Calculated properties

When HfZr₂SiO₈ [No. 115] is calculated with DFT (PBE), the lowest optical phonon at the zone centre (negative if imaginary) is -227.3 cm⁻¹, the mean electronic relative permittivity is 5.375 and the long-wavelength refractive index (mean over directions) is 2.318.